Computed values

| Formula | Space group | Case | Method | Result |
|---|---|---|---|---|
| ordered Ga0.5Al0.5N | P3m1 | -1.5% equibiaxial strain in (0001) | vdW-DF2 | directional harmonic mean hole mass ⟨1/mh*⟩⁻¹ 0.663 m₀ |
| Mo2SSe2Te | P3m1 | +1% equibiaxial strain in (0001) | DFT (LDA) | directional harmonic mean hole mass ⟨1/mh*⟩⁻¹ 0.902 m₀ |
| Al2NP | P-6m2 | - | RPBE | directional harmonic mean hole mass ⟨1/mh*⟩⁻¹ 1.353 m₀ |
| Si2N2O | Cmc21 | +2.4% uniaxial strain along [100], other dimensions held | DFT (LDA) | directional harmonic mean hole mass ⟨1/mh*⟩⁻¹ 1.905 m₀; energy relative to the unstrained structure 6.385 meV per atom; uniaxial tensile stress (negative in compression) 7.572 GPa |